Simulation summary

crystal	symmetry	case	theory	binding energy of one added He atom [eV]	volume that one added He atom takes up [Å³]	change of the cell's net moment with one He atom added [μB]
SrLaZnRuO6	Pc	helium interstitial (He(i))	DFT-r2SCAN	-1.72	5.6	0.00